DFT results

pristine Ru(0001), reaction SiMe3(NEt2) → C7H18NSi* + H* (by C-H scission; SiMe3(NEt2) = (diethylamino)trimethylsilane), 1.01 nm² surface unit cell | r2SCAN+rVV10 | Bader atomic charge of the Ru atom taking part in the reaction, at the transition state: 0.07 e | Bader atomic charge of the C atom taking part in the reaction, at the transition state: -0.95 e | Bader atomic charge of the H atom taking part in the reaction, at the transition state: -0.02 e